Computed values

LaPSc in I4/mmm; PET-OMat-S (machine-learned potential); ΔHf -1.05 eV atom⁻¹
CsRbTe in P4/nmm; HSE06; theoretical Eg 2.60 eV
Ag₂F₆Ir in P-31m, Hg substituting for Ag (Hg_Ag), 1/6 substitution; r2SCAN; ΔE_sub 0.00 eV
NbPtSe₆Sn₂Te₂ in P-1; r2SCAN+D3(BJ) (remark: doubtful: the cell and its end members may not have kept one structure); ΔE_mix vs. P2/m NbSn₂PtTe₈ and P2/m NbSn₂PtSe₈ 5.679 meV atom⁻¹